DFT results

Calculations on BaPdO3 [C2/m] with GGA-PBEsol yield a one-third of the trace of the high-frequency dielectric tensor of 5.847 and a polarization-averaged long-wavelength refractive index of 2.418.
With GGA-PBEsol, we obtain for the (110) surface of WCr [Pm-3m] (6.4 Å film) a surface formation energy of 3.60 J m-2.
Calculations on MgPt5Pd2 [I4/mmm] with r2SCAN meta-GGA yield a ΔHf of -0.35 eV atom⁻¹.
Calculations on Hg on the Zn site in Cd2ZnSSe2 [P3m1] (1-in-4 replacement) with r2SCAN meta-GGA yield a lattice parameter a of 4.192 Å, a length of lattice vector c of 10.29 Å, a mean distance between the dopant and its 4 nearest neighbours of 2.649 Å and a relative change in volume per atom of 2.106 %.
Calculations on Cu on the Cd site in wurtzite CdSe (1-in-18 replacement) with PBEsol+D3(BJ) (remark: doubtful: it includes the strain energy of another functional's geometry) yield a substitution energy E_sub of 1.79 eV.
With HSE06+D3, we obtain for an ultrathin sheet of Sn4TeS7 [P3m1] (number of layers: 2) (remark: doubtful) an IP of 6.76 eV.
Calculations on the (11-20) surface plane of Cd2Zn2S3Te [R3m] (slab thickness = 10.1 Å) with GAM yield a theoretical energy gap of 1.40 eV.
Calculations on the (100) surface plane of Hg5S3Se2 [C2] (slab thickness = 14.2 Å) with GGA-PBEsol yield a surface formation energy of 0.32 J m-2.
Calculations on the (100) surface of NbRh2Zn [I4/mmm] (6.1 Å film) with MVS yield a theoretical energy gap of 0.00 eV.
With AM05, we obtain for the (100) surface plane of MnAg3Se4 [I-42m] (slab thickness = 14.6 Å) an electronic DOS in a window of about ±0.2 eV centered on the Fermi energy of 0.451 states/eV per atom, an electron spin polarization in an energy window around EF of 51.91 % and a maximum local spin moment of 3.179 μB.
Calculations on SnGe3 [P2/m] with PET-OMat-S (machine-learned potential) yield a ΔHf of 0.05 eV atom⁻¹.
With r2SCAN meta-GGA, we obtain for RbCdSbCl6 [P312] an atomic volume of 32.8 Å3/atom.
Calculations on a neutral In vacancy in B2 YIn [Pm-3m] (32-atom cell) with HSE06 hybrid DFT yield an electronic DOS in a window of about ±0.4 eV centered on the Fermi energy of 0.459 states/eV per atom.
Calculations on KInS [Cmcm] with PET-OMAD-S (machine-learned potential) yield a frequency of the lowest Γ-point optical mode (negative values denote imaginary frequencies) of 46.09 cm^-1.
With HSE06 hybrid DFT, we obtain for LaScNi2Sn2 [P-3m1] an elastic stiffness coefficient c33 of 140.6 GPa, an elastic stiffness coefficient c44 of 49.12 GPa and an isotropic Poisson ratio (VRH) of 0.269.
With GGA-PBEsol, we obtain for Al2Si2S5O [Cm] (remark: doubtful) a harmonic mean of the directional hole effective masses of 0.571 m₀.
With GGA-PBEsol, we obtain for a neutral Pt-on-Bi antisite defect (next to 1 Bi and 3 Pd) in PtPd3Bi8 [R-3] (pure-element reservoirs, 24-atom supercell) a defect formation enthalpy ΔHf of 1.37 eV.
Calculations on a neutral Ni-on-Si antisite defect (site 2 of 2) in Zr2NiSi3 [Fmmm] (24-atom host supercell) with HSE06 hybrid DFT yield an electronic DOS in a window of about ±0.4 eV centered on the Fermi energy of 0.328 states/eV per atom.
With GGA-PBEsol, we obtain for CaMg2Zn9 [C2/m] (remark: doubtful: it relaxed to a cell whose proportions differ from the given one's by over 8%) a theoretical energy gap of 0.00 eV.
With revTPSS, we obtain for SrCa2Zn2 [P4/mbm] a ΔHf of -0.10 eV atom⁻¹.
With HSE06 hybrid DFT, we obtain for the (100) surface plane of SrLaAgSe3 [P21/m] (slab thickness = 22.9 Å) an IP of 5.66 eV.
With PBEsol+DMFT, we obtain for Ca2CoNaN [P4/mmm] a largest lasting magnetic moment of any d shell in the paramagnetic regime of 0.284 μB, a maximum instantaneous local moment of a d shell of 1.410 μB and a quasiparticle mass enhancement of 1.310.
Calculations on the (10-10) surface plane of MgAgCl3 [P-31m] (slab thickness = 22.7 Å) with r2SCAN meta-GGA yield a theoretical energy gap of 3.57 eV.
Calculations on the (100) surface plane of SrAg2Zn2 [P4/nmm] (slab thickness = 8.9 Å) with HSE06 hybrid DFT (remark: doubtful: it includes the strain energy of another functional's geometry) yield a surface formation energy of 0.70 J m-2.